According to ωB97M-V/SMD//B3LYP-D4 with no outer waters, the aqueous reaction of [Cu(H<sub>2</sub>O)<sub>4</sub>]⁺ with N<sub>2</sub>H<sub>4</sub> to form [Cu(N<sub>2</sub>H<sub>4</sub>)(H<sub>2</sub>O)<sub>2</sub>]⁺ and 2 H<sub>2</sub>O (ligand, in any protonation state: hydrazine) (remark: this method missed its lab check; the method's mean absolute error on like measurements is 8.1 log units) has a log10 of the binding constant at 25 °C of 6.7 and a standard Gibbs energy of reaction at 25 °C of -38.3 kJ/mol.

At the r²SCAN-D4/SMD//B3LYP-D4 with 12 explicit outer waters level, the aqueous-phase complex formation equilibrium [Ru(H<sub>2</sub>O)<sub>6</sub>]³⁺ + H<sub>2</sub>NSO<sub>3</sub>⁻ ⇄ [Ru(H<sub>2</sub>NSO<sub>3</sub>)(H<sub>2</sub>O)<sub>5</sub>]²⁺ + H<sub>2</sub>O (ligand, in any protonation state: sulfamate) (remark: the same calculation in ωB97M-V/SMD missed its lab check; the method's mean absolute error on like measurements is 1.9 log units) shows a log10 of the binding constant at 25 °C of 6.7.

At the r²SCAN-D4/SMD//B3LYP-D4 with no outer waters level, the complex formation equilibrium [Cr(H<sub>2</sub>O)<sub>6</sub>]³⁺ + C<sub>4</sub>H<sub>4</sub>O<sub>6</sub>²⁻ ⇄ [Cr(C<sub>4</sub>H<sub>4</sub>O<sub>6</sub>)(H<sub>2</sub>O)<sub>4</sub>]⁺ + 2 H<sub>2</sub>O in aqueous medium (ligand, in any protonation state: L-tartrate) (remark: the same calculation in ωB97M-V/SMD missed its lab check; the method's mean absolute error on like measurements is 8.8 log units) shows a log10 of the binding constant at 25 °C of 23.9.

According to PBE0-D3(BJ)/SMD//B3LYP-D4 with no outer waters, the reaction [NiCl<sub>3</sub>(H<sub>2</sub>O)<sub>3</sub>]⁻ + Cl⁻ ⇌ [NiCl<sub>4</sub>(H<sub>2</sub>O)<sub>2</sub>]²⁻ + H<sub>2</sub>O in aqueous solution (remark: the same calculation in ωB97M-V/SMD missed its lab check; the method's mean absolute error on like measurements is 8.8 log units; a species may have a lower form) has a log10 of the binding constant at 25 °C of -0.6.

According to PBE0-D3(BJ)/SMD//B3LYP-D4 with no outer waters, the aqueous reaction of [Cu(C<sub>3</sub>H<sub>4</sub>N<sub>2</sub>)(H<sub>2</sub>O)<sub>2</sub>]⁺ with C<sub>3</sub>H<sub>4</sub>N<sub>2</sub> to form [Cu(C<sub>3</sub>H<sub>4</sub>N<sub>2</sub>)<sub>2</sub>]⁺ and 2 H<sub>2</sub>O (ligand, in any protonation state: imidazole) (remark: the same calculation in ωB97M-V/SMD missed its lab check; the method's mean absolute error on like measurements is 8.8 log units) has a log10 of the binding constant at 25 °C of 8.4.

According to PBE0-D3(BJ)/SMD//B3LYP-D4 with 12 explicit outer waters, the aqueous equilibrium [Bi(H2O)8]³⁺ + NO3⁻ ⇌ [Bi(NO3)(H2O)7]²⁺ + H2O (ligand, in any protonation state: nitrate) (remark: the same calculation in ωB97M-V/SMD missed its lab check; the method's mean absolute error on like measurements is 2.2 log units; a species often fell apart among outer waters) has a log10 of the binding constant at 25 °C of 2.8.

According to DLPNO-CCSD(T)/CBS//B3LYP-D4 plus ωB97M-V/SMD solvation with no outer waters, the aqueous equilibrium [Ga(H2O)6]³⁺ + C3H3N2⁻ ⇌ [Ga(C3H4N2)(OH)(H2O)4]²⁺ + H2O (ligand, in any protonation state: imidazole) (remark: the same calculation in ωB97M-V/SMD missed its lab check; the method's mean absolute error on like measurements is 9.5 log units) has a log10 of the binding constant at 25 °C of 27.6.

At the PBE0-D3(BJ)/SMD//B3LYP-D4 with 12 explicit outer waters level, [Ru(H<sub>2</sub>O)<sub>6</sub>]^3+ + C<sub>2</sub>H<sub>3</sub>N <=> [Ru(C<sub>2</sub>H<sub>3</sub>N)(H<sub>2</sub>O)<sub>5</sub>]^3+ + H<sub>2</sub>O (aqueous) (ligand, in any protonation state: acetonitrile) (remark: the same calculation in ωB97M-V/SMD missed its lab check; the method's mean absolute error on like measurements is 2.2 log units) shows a log10 of the binding constant at 25 °C of 8.0.